Relaxed structures from a DFT study of Pb on Si's site at the perfect 60° dislocation in Si (Fd-3m)

They can include metastable forms and reference structures, such as a clean host or a free molecule. Learned potentials proposed many of the starting structures, and made any amorphous part.

The defect in the dipole's cell (PbSi575, charge -2), relaxed in r2SCAN:
576
Lattice="18.2425 -18.9558 -1.0481 21.6862 18.9558 0.6063 0 0 15.3992" pbc="T T T"
Si 23.795 -0.408 -0.161
Si 25.934 0.429 -0.166
Si 17.617 -2.763 -0.062
Si 19.848 -16.198 0.006
Si 22.123 -15.392 0.019
Si 22.253 -5.929 0.049
Si 15.467 -3.599 0.005
Si 22.093 -3.564 -0.031
Si 24.3 -2.746 -0.011
Si 15.518 -15.439 0.064
Si 15.66 -13.087 0.132
Si 22.288 -13.028 0.069
Si 17.862 -12.251 0.086
Si 24.556 -12.264 0.11
Si 17.896 -9.893 0.104
Si 24.597 -9.873 0.107
Si 20.105 -9.086 0.08
Si 13.494 -6.837 0.143
Si 20.043 -6.724 0.05
Si 26.837 -6.654 0.123
Si 15.635 -5.952 0.085
Si 29.079 -3.3 0.138
Si 11.284 -3.179 0.14
Si 13.543 -9.156 0.172
Si 26.85 -9.075 0.167
Si 29.086 -5.757 0.184
Si 11.343 -9.887 0.34
Si 10.878 -0.931 0.326
Si 31.538 -2.636 0.351
Si 9.116 -6.139 0.48
Si 38.813 -0.434 0.511
Si 32.305 -0.349 0.51
Si 34.569 0.386 0.54
Si 6.899 -6.779 0.601
Si 9.126 -3.852 0.586
Si 34.984 2.729 0.725
Si 4.963 -2.735 0.753
Si 30.823 3.822 0.896
Si 33.039 6.761 0.877
Si 5.42 -0.401 0.965
Si 7.694 0.319 1.032
Si 1.148 0.422 0.97
Si 30.823 6.112 0.996
Si 8.4 2.624 1.13
Si 28.593 9.869 1.137
Si 29.083 0.871 1.326
Si 28.67 3.125 1.323
Si 10.837 3.292 1.339
Si 10.841 5.745 1.294
Si 26.442 6.819 1.329
Si 13.082 9.059 1.313
Si 26.392 9.138 1.303
Si 24.281 13.077 1.346
Si 17.673 5.908 1.431
Si 24.301 5.931 1.391
Si 13.09 6.634 1.358
Si 19.885 6.706 1.429
Si 19.829 9.069 1.399
Si 15.335 9.857 1.373
Si 22.039 9.878 1.374
Si 15.381 12.249 1.372
Si 22.078 12.237 1.393
Si 17.649 13.014 1.411
Si 24.429 15.429 1.415
Si 15.617 2.723 1.494
Si 22.314 2.747 1.539
Si 17.826 3.544 1.513
Si 24.47 3.576 1.467
Si 17.823 15.378 1.462
Si 20.099 16.187 1.474
Si 13.965 -0.459 1.672
Si 20.519 -0.416 1.733
Si 16.104 0.386 1.662
Si 22.69 0.402 1.748
Si 27.178 -0.306 1.789
Si 18.787 -15.395 1.944
Si 18.745 -3.57 1.88
Si 25.535 -3.502 1.946
Si 14.364 -2.81 1.924
Si 20.929 -2.763 1.871
Si 16.559 -16.245 1.969
Si 18.952 -13.038 2
Si 21.184 -12.231 1.995
Si 21.227 -9.867 2.005
Si 16.799 -9.1 2.035
Si 23.462 -9.077 2.022
Si 16.733 -6.747 2.01
Si 23.417 -6.7 1.986
Si 18.916 -5.93 1.967
Si 25.65 -5.885 2.024
Si 12.351 -3.908 2.045
Si 27.775 -2.617 2.009
Si 14.595 -12.269 2.066
Si 14.617 -9.931 2.094
Si 27.975 -9.922 2.111
Si 30.223 -6.621 2.134
Si 12.427 -6.191 2.12
Si 32.51 -5.887 2.245
Si 10.236 -9.165 2.303
Si 32.638 -3.503 2.285
Si 34.982 -2.768 2.348
Si 31.224 0.698 2.324
Si 10.22 -6.863 2.364
Si 5.849 -5.954 2.549
Si 8.105 -2.945 2.546
Si 35.557 -0.45 2.455
Si 37.806 0.376 2.463
Si 5.915 -3.625 2.645
Si 33.994 3.606 2.672
Si 10.832 -0.899 2.771
Si 31.788 2.935 2.768
Si 34.075 5.938 2.773
Si 2.188 -0.392 2.896
Si 4.467 0.419 2.934
Si 8.554 -0.662 2.952
Si 4.966 2.75 2.991
Si 29.723 6.823 2.97
Si 29.696 9.128 3.032
Si 7.303 3.474 3.057
Si 7.427 5.862 3.091
Si 27.552 6.051 3.236
Si 9.711 6.602 3.196
Si 11.958 9.903 3.219
Si 25.302 9.942 3.221
Si 12.143 2.624 3.319
Si 27.661 3.726 3.343
Si 14.281 5.874 3.304
Si 16.515 6.687 3.343
Si 23.191 6.726 3.314
Si 16.473 9.066 3.308
Si 23.131 9.082 3.291
Si 18.71 9.854 3.323
Si 18.757 12.22 3.333
Si 25.327 12.27 3.256
Si 20.993 13.028 3.329
Si 25.571 2.796 3.413
Si 14.389 3.492 3.382
Si 21.176 3.557 3.443
Si 21.006 5.915 3.36
Si 21.169 15.386 3.388
Si 23.405 16.232 3.368
Si 12.676 0.303 3.498
Si 18.991 2.747 3.46
Si 17.208 -0.425 3.632
Si 19.369 0.399 3.627
Si 23.906 -0.392 3.693
Si 26.071 0.481 3.698
Si 22.102 -3.555 3.816
Si 17.624 -2.768 3.795
Si 24.316 -2.739 3.84
Si 19.852 -16.195 3.858
Si 15.504 -15.439 3.902
Si 22.122 -15.382 3.868
Si 22.29 -13.021 3.918
Si 17.86 -12.252 3.933
Si 20.106 -9.083 3.928
Si 20.047 -6.72 3.896
Si 15.634 -5.959 3.94
Si 22.26 -5.921 3.897
Si 15.477 -3.604 3.85
Si 11.206 -2.999 3.854
Si 15.653 -13.084 3.971
Si 24.556 -12.257 3.957
Si 17.896 -9.893 3.952
Si 24.6 -9.868 3.955
Si 26.852 -9.071 4.015
Si 13.506 -6.876 4.047
Si 26.84 -6.648 3.971
Si 29.089 -5.762 4.033
Si 29.085 -3.313 3.986
Si 13.546 -9.187 4.052
Si 11.339 -9.909 4.195
Si 31.514 -2.646 4.196
Si 32.117 -0.32 4.243
Si 9.125 -6.093 4.316
Si 34.452 0.397 4.336
Si 6.909 -6.751 4.442
Si 9.118 -3.793 4.41
Si 38.832 -0.443 4.372
Si 4.989 -2.736 4.619
Si 34.964 2.724 4.562
Si 33.027 6.737 4.734
Si 1.141 0.428 4.818
Si 30.82 3.781 4.769
Si 5.525 -0.413 4.855
Si 30.81 6.081 4.859
Si 7.867 0.297 4.97
Si 8.433 2.631 4.991
Si 28.595 9.894 4.98
Si 10.847 5.749 5.149
Si 26.427 6.863 5.124
Si 26.388 9.174 5.124
Si 10.852 3.299 5.198
Si 24.298 5.945 5.236
Si 13.094 6.636 5.209
Si 13.084 9.059 5.164
Si 19.828 9.068 5.249
Si 15.336 9.854 5.225
Si 22.039 9.877 5.223
Si 15.382 12.244 5.225
Si 22.08 12.238 5.244
Si 24.286 13.075 5.204
Si 15.605 2.724 5.34
Si 28.73 2.977 5.3
Si 24.452 3.589 5.322
Si 17.668 5.905 5.282
Si 19.882 6.704 5.28
Si 17.651 13.007 5.262
Si 17.825 15.368 5.314
Si 24.446 15.429 5.277
Si 20.098 16.182 5.323
Si 22.303 2.755 5.381
Si 17.821 3.539 5.362
Si 13.827 -0.504 5.494
Si 15.992 0.374 5.496
Si 20.538 -0.414 5.561
Si 22.7 0.41 5.556
Si 18.752 -3.572 5.733
Si 20.935 -2.761 5.719
Si 27.253 -0.317 5.682
Si 16.545 -16.242 5.811
Si 18.779 -15.399 5.792
Si 18.947 -13.04 5.849
Si 21.182 -12.233 5.845
Si 23.417 -6.7 5.836
Si 18.925 -5.93 5.817
Si 12.278 -3.74 5.808
Si 25.539 -3.505 5.797
Si 14.365 -2.813 5.761
Si 14.611 -12.283 5.92
Si 21.225 -9.867 5.854
Si 16.805 -9.098 5.885
Si 23.461 -9.079 5.872
Si 16.742 -6.744 5.86
Si 12.379 -6.066 5.936
Si 25.651 -5.887 5.875
Si 27.788 -2.637 5.861
Si 14.634 -9.956 5.953
Si 27.977 -9.915 5.96
Si 30.227 -6.616 5.985
Si 10.239 -9.145 6.143
Si 32.511 -5.878 6.093
Si 32.641 -3.49 6.129
Si 10.211 -6.841 6.203
Si 34.982 -2.764 6.191
Si 31.392 0.648 6.24
Si 35.498 -0.435 6.255
Si 37.775 0.379 6.289
Si 5.866 -5.949 6.405
Si 8.166 -2.944 6.42
Si 29.107 0.881 6.404
Si 5.959 -3.616 6.51
Si 34.028 3.611 6.532
Si 31.836 2.934 6.632
Si 34.088 5.941 6.627
Si 2.178 -0.391 6.724
Si 4.433 0.432 6.743
Si 4.968 2.757 6.832
Si 29.714 6.85 6.811
Si 8.755 -0.72 6.911
Si 7.305 3.49 6.898
Si 7.428 5.874 6.936
Si 29.698 9.152 6.873
Si 27.507 6.176 7.048
Si 9.711 6.61 7.045
Si 27.585 3.89 7.108
Si 23.134 9.087 7.142
Si 11.961 9.907 7.07
Si 25.314 9.928 7.076
Si 25.342 12.263 7.109
Si 12.146 2.593 7.179
Si 25.567 2.799 7.248
Si 14.386 3.482 7.236
Si 14.278 5.867 7.157
Si 21.01 5.916 7.21
Si 16.511 6.682 7.195
Si 23.195 6.733 7.164
Si 16.472 9.06 7.158
Si 18.708 9.85 7.174
Si 18.756 12.215 7.185
Si 20.99 13.022 7.179
Si 21.163 15.38 7.236
Si 23.392 16.233 7.211
Si 18.989 2.747 7.308
Si 21.174 3.556 7.293
Si 17.202 -0.421 7.442
Si 12.74 0.277 7.425
Si 19.375 0.398 7.449
Si 23.82 -0.399 7.517
Si 25.962 0.448 7.504
Si 17.614 -2.763 7.636
Si 19.854 -16.198 7.704
Si 22.126 -15.39 7.718
Si 20.047 -6.721 7.748
Si 22.258 -5.922 7.747
Si 15.465 -3.599 7.704
Si 22.101 -3.558 7.665
Si 24.31 -2.737 7.685
Si 15.516 -15.44 7.762
Si 15.658 -13.088 7.83
Si 22.291 -13.026 7.767
Si 17.861 -12.25 7.784
Si 24.558 -12.261 7.808
Si 17.897 -9.892 7.803
Si 24.601 -9.869 7.806
Si 20.107 -9.083 7.778
Si 13.493 -6.836 7.842
Si 26.844 -6.646 7.822
Si 15.634 -5.952 7.783
Si 29.099 -3.304 7.841
Si 11.284 -3.178 7.84
Si 13.543 -9.154 7.871
Si 26.853 -9.07 7.866
Si 29.094 -5.757 7.886
Si 11.342 -9.883 8.038
Si 10.878 -0.93 8.027
Si 31.541 -2.634 8.054
Si 9.116 -6.137 8.179
Si 38.829 -0.438 8.204
Si 32.254 -0.328 8.161
Si 34.534 0.389 8.217
Si 6.899 -6.776 8.301
Si 9.126 -3.851 8.285
Si 34.984 2.724 8.424
Si 4.964 -2.736 8.453
Si 30.814 3.843 8.589
Si 33.037 6.765 8.575
Si 5.422 -0.402 8.665
Si 7.695 0.318 8.732
Si 1.158 0.421 8.666
Si 30.819 6.13 8.696
Si 8.401 2.624 8.83
Si 28.592 9.873 8.837
Si 29.061 0.915 8.862
Si 28.653 3.168 9.01
Si 10.837 3.292 9.039
Si 10.842 5.745 8.994
Si 26.43 6.842 9.013
Si 13.083 9.057 9.014
Si 26.386 9.156 8.995
Si 24.282 13.075 9.047
Si 17.673 5.909 9.132
Si 24.294 5.94 9.089
Si 13.091 6.633 9.058
Si 19.885 6.707 9.129
Si 19.829 9.069 9.099
Si 15.336 9.855 9.074
Si 22.039 9.878 9.074
Si 15.382 12.246 9.073
Si 22.078 12.237 9.093
Si 17.651 13.01 9.111
Si 24.43 15.427 9.115
Si 15.617 2.724 9.193
Si 22.302 2.751 9.233
Si 17.826 3.544 9.213
Si 24.453 3.585 9.165
Si 17.825 15.373 9.161
Si 20.101 16.185 9.173
Si 13.964 -0.459 9.372
Si 20.514 -0.416 9.417
Si 27.189 -0.292 9.447
Si 16.103 0.386 9.362
Si 22.684 0.405 9.418
Si 18.789 -15.394 9.64
Si 18.745 -3.57 9.577
Si 25.54 -3.496 9.642
Si 14.364 -2.809 9.624
Si 20.928 -2.762 9.565
Si 16.563 -16.245 9.663
Si 18.953 -13.037 9.697
Si 21.185 -12.23 9.693
Si 21.228 -9.865 9.703
Si 16.8 -9.1 9.732
Si 23.463 -9.075 9.72
Si 16.733 -6.747 9.708
Si 23.42 -6.697 9.684
Si 18.916 -5.93 9.664
Si 25.653 -5.881 9.722
Si 12.351 -3.907 9.744
Si 27.782 -2.607 9.698
Si 14.595 -12.267 9.762
Si 14.617 -9.93 9.791
Si 27.975 -9.922 9.809
Si 30.225 -6.623 9.836
Si 12.428 -6.189 9.819
Si 32.511 -5.887 9.945
Si 10.237 -9.16 10.002
Si 32.64 -3.502 9.984
Si 34.984 -2.77 10.045
Si 31.194 0.713 9.982
Si 10.221 -6.859 10.063
Si 35.564 -0.451 10.116
Si 37.812 0.376 10.143
Si 8.105 -2.945 10.246
Si 5.849 -5.955 10.251
Si 5.915 -3.626 10.346
Si 33.988 3.607 10.364
Si 10.832 -0.898 10.473
Si 31.779 2.941 10.455
Si 34.074 5.94 10.47
Si 2.19 -0.394 10.596
Si 4.468 0.419 10.634
Si 8.554 -0.662 10.653
Si 4.966 2.75 10.691
Si 29.725 6.83 10.673
Si 29.697 9.134 10.733
Si 7.304 3.474 10.757
Si 7.428 5.862 10.79
Si 27.54 6.088 10.915
Si 9.711 6.602 10.895
Si 11.959 9.902 10.92
Si 25.303 9.939 10.926
Si 12.144 2.624 11.02
Si 27.629 3.775 11.007
Si 14.282 5.874 11.005
Si 16.516 6.686 11.044
Si 23.191 6.729 11.017
Si 16.474 9.065 11.009
Si 23.13 9.083 10.993
Si 18.711 9.853 11.025
Si 18.758 12.219 11.035
Si 25.328 12.267 10.958
Si 20.994 13.027 11.029
Si 25.556 2.809 11.107
Si 14.39 3.491 11.082
Si 21.174 3.557 11.144
Si 21.006 5.915 11.061
Si 21.17 15.385 11.088
Si 23.406 16.23 11.069
Si 12.677 0.303 11.199
Si 18.99 2.747 11.16
Si 17.213 -0.424 11.329
Si 19.377 0.4 11.322
Si 26.029 0.483 11.335
Si 23.876 -0.398 11.359
Si 15.479 -3.602 11.549
Si 22.095 -3.558 11.511
Si 17.626 -2.767 11.494
Si 24.309 -2.746 11.533
Si 19.85 -16.195 11.556
Si 15.508 -15.436 11.594
Si 22.12 -15.383 11.567
Si 22.288 -13.022 11.616
Si 17.862 -12.252 11.63
Si 20.106 -9.084 11.626
Si 20.045 -6.721 11.593
Si 15.637 -5.956 11.639
Si 22.256 -5.925 11.594
Si 11.206 -2.999 11.555
Si 15.655 -13.081 11.667
Si 24.555 -12.259 11.655
Si 17.896 -9.892 11.65
Si 24.598 -9.87 11.654
Si 26.85 -9.074 11.713
Si 13.509 -6.871 11.746
Si 26.836 -6.652 11.67
Si 29.085 -5.762 11.731
Si 29.075 -3.31 11.68
Si 13.551 -9.181 11.75
Si 11.345 -9.898 11.893
Si 31.514 -2.64 11.896
Si 32.161 -0.322 11.885
Si 9.125 -6.094 12.017
Si 34.484 0.398 11.998
Si 6.909 -6.753 12.144
Si 9.118 -3.794 12.11
Si 38.824 -0.441 12.065
Si 4.988 -2.737 12.319
Si 34.969 2.73 12.251
Si 33.037 6.751 12.432
Si 1.135 0.428 12.514
Si 30.826 3.795 12.456
Si 5.522 -0.413 12.556
Si 30.825 6.09 12.558
Si 7.865 0.297 12.671
Si 8.433 2.63 12.691
Si 28.597 9.892 12.684
Si 10.847 5.749 12.849
Si 26.432 6.854 12.835
Si 26.39 9.167 12.829
Si 28.708 3.06 12.922
Si 10.852 3.299 12.897
Si 24.299 5.944 12.938
Si 13.094 6.635 12.909
Si 13.084 9.059 12.865
Si 15.336 9.855 12.925
Si 22.04 9.877 12.926
Si 15.382 12.245 12.925
Si 22.08 12.238 12.946
Si 24.288 13.071 12.908
Si 15.607 2.723 13.041
Si 24.452 3.588 13.027
Si 17.67 5.904 12.983
Si 19.884 6.703 12.983
Si 19.829 9.067 12.951
Si 17.65 13.008 12.962
Si 17.825 15.37 13.012
Si 24.446 15.427 12.979
Si 20.097 16.183 13.021
Si 22.303 2.753 13.083
Si 17.823 3.537 13.064
Si 13.832 -0.504 13.195
Si 15.999 0.374 13.196
Si 26.989 -0.457 13.329
Si 20.544 -0.414 13.259
Si 22.708 0.409 13.254
Si 18.753 -3.571 13.432
Si 20.936 -2.761 13.419
Si 16.541 -16.242 13.509
Si 18.775 -15.401 13.49
Si 18.943 -13.044 13.548
Si 21.177 -12.241 13.545
Si 23.397 -6.724 13.535
Si 18.927 -5.929 13.516
Si 12.279 -3.741 13.508
Si 25.498 -3.558 13.496
Si 14.366 -2.813 13.461
Si 27.729 -2.703 13.546
Si 14.625 -12.271 13.619
Si 21.217 -9.878 13.554
Si 16.81 -9.093 13.584
Si 23.451 -9.096 13.571
Si 16.745 -6.74 13.56
Si 12.379 -6.067 13.636
Si 25.626 -5.927 13.576
Si 14.64 -9.947 13.652
Si 27.975 -9.915 13.659
Si 30.223 -6.613 13.685
Si 10.239 -9.148 13.843
Si 32.509 -5.875 13.791
Si 32.641 -3.486 13.827
Si 10.211 -6.843 13.903
Si 34.981 -2.761 13.889
Si 35.493 -0.432 13.949
Si 31.7 0.672 13.938
Si 37.771 0.38 13.985
Pb 29.174 0.66 13.997
Si 5.866 -5.95 14.106
Si 8.166 -2.945 14.12
Si 5.958 -3.617 14.21
Si 34.057 3.64 14.224
Si 31.869 2.974 14.32
Si 34.106 5.963 14.325
Si 2.168 -0.389 14.425
Si 4.427 0.432 14.443
Si 4.965 2.756 14.532
Si 29.717 6.84 14.512
Si 8.755 -0.72 14.611
Si 7.303 3.49 14.597
Si 7.426 5.873 14.635
Si 29.699 9.143 14.575
Si 9.71 6.61 14.744
Si 27.606 3.861 14.808
Si 27.512 6.151 14.761
Si 23.136 9.085 14.843
Si 11.959 9.909 14.769
Si 25.319 9.918 14.783
Si 25.345 12.256 14.812
Si 12.146 2.593 14.878
Si 25.578 2.786 14.944
Si 14.387 3.481 14.935
Si 14.278 5.866 14.857
Si 21.014 5.913 14.912
Si 16.512 6.682 14.894
Si 23.199 6.73 14.868
Si 16.472 9.06 14.858
Si 18.708 9.851 14.874
Si 18.755 12.217 14.885
Si 20.989 13.025 14.879
Si 21.161 15.383 14.935
Si 23.39 16.235 14.91
Si 18.994 2.746 15.01
Si 21.18 3.552 14.998
Si 17.21 -0.421 15.144
Si 12.741 0.277 15.124
Si 19.386 0.398 15.154
